Compound & Space group & Case & Functional & Theoretical band gap E$_g$ [eV] \\
\hline
Sr3MnN3 & Cmcm & - & DFT (LDA) & 0.00 \\
nitronium nitrate (N$_2$O$_5$) & - & pressurized to 2 GPa & DD-RSH-CAM & 6.00 \\
monoclinic PtSe$_8$Sn$_2$Zr & P2/m, #10 & pressurized to 2 GPa & DFT (LDA) & 0.00 \\
cubic CuZn$_7$ & Fm$\bar{3}$m, #225 & - & TPSS & 0.00 \\